Calculated properties

| Formula | Symmetry | System | Functional | Remark | Result |
|---|---|---|---|---|---|
| YAgSnTe₃ | P2₁/m, no. 11 | - | r²SCAN+SOC | - | electron effective mass 0.27 m_0 |
| Ta3TiV2C6 | P3m1 | neutral Ta vacancy (site 3 of 3), 48-atom cell | r²SCAN+rVV10 | - | N(E) within ~0.4 eV of EF 0.331 states/eV per atom |
| YPS | Pnma, no. 62 | Te(S) defect (site 2 of 2), 1 in every 16 substituted | HSE06 | - | calculated largest gap near EF 0.875 eV; calculated energy gap between occupied and unoccupied states 0.875 eV |
| Li₆AgPdGa₄Al₆ | P6̄2m, no. 189 | - | HSE06 | - | elastic constant C33 105.5 GPa; elastic constant C44 17.09 GPa; Γ-point frequency of the computational cell's topmost phonon branch 372.4 cm⁻¹; alloy formation enthalpy from the P6̄2m parent compounds Li₃PdGa₂Al₃ and Li₃AgGa₂Al₃ 0.675 meV per atom; Hill-averaged Poisson ratio 0.276; aggregate compressional wave velocity VP 5.210 km/s |
| Ga₄PAs₃ | P4̄m2, no. 115 | Ge(P) defect, 1 in every 4 substituted | HSE06 | doubtful: it includes the strain energy of another functional's geometry | substitution energy 1.83 eV |
| ScInAl | - | (11-20) film, about 14 Å thick, with Mg for the outermost Al | optB88-vdW | - | N(E) within ~0.2 eV of EF 0.603 states/eV per atom |
| MgGeAs2 | I-42d | Si substituting for Ge, 1 in 8 | vdW-DF3-opt1 | - | substitution energy -0.22 eV |
| Sc₂Si₃ | Fdd2, no. 43 | Ta(Sc) defect, 1 in every 12 substituted | rev-vdW-DF2 | doubtful: it includes the strain energy of another functional's geometry | substitution energy 1.21 eV |
| K₃ReH₆ | Fm3̄m, no. 225 | - | PBEsol | - | magnetic moment 0.20 μB per atom |
| Li₂CuPS₄ | Aem2, no. 39 | - | HSE06 | - | ΔHf -0.82 eV per atom |
| BaIn₂Ir₄Sn₄(100) surface | I4̄2m, no. 121 | 10.6 Å thick film | sX-LDA | - | calculated energy band gap 0.00 eV |
| Sc₂SbSe | C2/m, no. 12 | - | PET-MAD-S 1.6 (machine-learned potential) | - | volume 22.9 Å³ per atom |